First-principles data

(110) β-plumbic oxide surface in P42/mnm, film thickness 14.1 Å by HSE -> computed bandgap 0.68 eV; vs expt.: bulk PbO2 (β, P42/mnm): optical gap 1.7 eV
Zr5Pt in Cmmm by EAM (force field) (remark: doubtful: it relaxed to a cell whose proportions differ from the given one's by over 8%) -> Hill shear modulus 23.30 GPa, E_VRH 65.36 GPa, highest Γ-point phonon frequency of the simulation cell 210.0 cm^-1, ν_VRH 0.403, speed of sound (longitudinal, polycrystalline) 4.187 km/s, polycrystalline shear wave velocity 1.690 km/s
YTl2BiS4 in P2/m, tin replacing bismuth, substituted fraction x = 1/4 by HSE -> computed ε(lowest unoccupied) − ε(highest occupied) 0.000 eV
(001) ordered Mg0.5Zn0.5Te surface in Pnma, film thickness 11.5 Å by HSE -> computed minimum direct energy gap 2.586 eV
YRuZn2 in I4/mmm, neutral ruthenium vacancy, periodic cell with 32 atoms by HSE -> electronic density of states near the Fermi level (within about 0.4 eV) 0.326 states/eV per atom
Ti4V2C3N3 in P4mm, neutral titanium vacancy (site 2 of 4), periodic cell with 48 atoms by r²SCAN -> average nearest-neighbor outward relaxation at the defect site 0.021 Å, maximum change in position of a host atom 0.105 Å
Zr3GeO in Cmcm by SevenNet-0 (machine-learned potential) (remark: without LO-TO splitting) -> maximum zone-center phonon frequency (no LO-TO splitting) 417 cm^-1
Y3AuAl3Ge2 in P31m, strontium replacing yttrium, substituted fraction x = 1/9 by r²SCAN -> electronic density of states near the Fermi level (within about 0.4 eV) 0.406 states/eV per atom
ScTaCo2Bi2 in Pmn21 by r2SCAN+rVV10 -> heat of formation -0.25 eV atom⁻¹
K2CdN12 in C2/m, neutral nitrogen vacancy (site 4 of 6), periodic cell with 45 atoms by GGA-PBEsol -> M_tot per cell 1 μB, maximum spin magnetic moment on a single atom 0.159 μB
ordered SnSe0.5Te0.5 in I41/amd by SevenNet-0 (machine-learned potential) -> V/N 30.4 Å³/atom
Cd2HgZn2Se5 in R3m by GGA-PBEsol (remark: doubtful: the gap is so narrow that the bands may be crossed or inverted) -> computed bandgap 0.12 eV
Co3PtPd2, slab model of the (100) surface, ≈11-Å-thick layer, indices in the ordered crystal's lattice basis by HSE -> net magnetization 1.20 μB per atom
Zn3Si3WO12 in R3, lithium replacing zinc, substituted fraction x = 1/6 by OFR2 (remark: doubtful: it includes the strain energy of another functional's geometry) -> substitution energy E_sub 0.65 eV
ScPd7Ga2 in I4/mmm, lithium replacing palladium (4-fold site), Li doping level: 7.14% by GGA-PBEsol -> electronic density of states near the Fermi level (within about 0.4 eV) 0.265 states/eV per atom
LaCoIn5 in P4/mmm, palladium replacing cobalt, substituted fraction x = 1/4 by optB86b-vdW -> electronic density of states near the Fermi level (within about 0.4 eV) 0.493 states/eV per atom
CSi4 in Imm2 by PET-MAD-S 1.6 (machine-learned potential) -> V/N 15.5 Å³/atom
(10-11) Au6Cu7 surface in R-3m, film thickness 4.2 Å by r²SCAN -> vacuum work function 4.88 eV
K2AuBr5 in C2/m by r²SCAN (remark: doubtful) -> electron band mass 0.26 m0
In7GaP7Sb in Cm, neutral Ga-on-In antisite (site 4 of 7), 32-atom cell, from the pure elements by SevenNet-l3i5 (machine-learned potential) -> formation energy -0.43 eV
Ba2MgSO6 in Fm-3m, (110) surface, 11.0 Å film by DFT-LDA -> IP 5.26 eV
Ni2Ge (dinickel germanide) in P63/mmc, palladium replacing nickel (11-fold site), substituted fraction x = 1/24 by r²SCAN -> substitution energy E_sub 0.29 eV
(110) Pt2NiCu3 surface in C2/m, film thickness 10.1 Å by DFT-LDA -> vacuum work function 5.12 eV
Ti4VO8 in C2/m, neutral oxygen vacancy (next to 2 Ti and 1 V), periodic cell with 26 atoms by r2SCAN+rVV10 -> electronic density of states near the Fermi level (within about 0.4 eV) 0.355 states/eV per atom, spin polarisation of the electronic states near the Fermi level 8.41 %, M_tot per cell 4.49 μB, maximum spin magnetic moment on a single atom 1.778 μB
CaCu3S3 in R-3, magnesium replacing calcium, substituted fraction x = 1/4 by DFT-LDA -> electronic density of states near the Fermi level (within about 0.4 eV) 0.587 states/eV per atom
V2CoPd in P4/mmm, cadmium replacing palladium, substituted fraction x = 1/8 by HSE -> electronic density of states near the Fermi level (within about 0.4 eV) 0.658 states/eV per atom
RbAlSe2 in Ama2 by r²SCAN -> electron band mass 0.32 m0
LaPd4Ga in Cmmm, tin replacing gallium, Sn doping level: 25% by DFT-LDA -> electronic density of states near the Fermi level (within about 0.4 eV) 0.392 states/eV per atom
ordered Zr1.5Ti1.5CN2 in Pmm2, hafnium replacing zirconium (next to 6 N), Hf doping level: 16.7% by r2SCAN+rVV10 -> electronic density of states near the Fermi level (within about 0.4 eV) 0.330 states/eV per atom
ordered Ba0.25Sr0.5Ca0.25Zr0.5Ti0.5O3 in R3m by GGA-PBEsol -> harmonic average of the effective mass of holes over crystal directions 1.349 m0
NiNbP2 in P63/mmc, tantalum replacing niobium, substituted fraction x = 1/8 by r2SCAN-L -> electronic density of states near the Fermi level (within about 0.4 eV) 0.417 states/eV per atom
(11-20) LaIrAl2 surface in R3m, film thickness 6.5 Å by r²SCAN -> vacuum work function 3.75 eV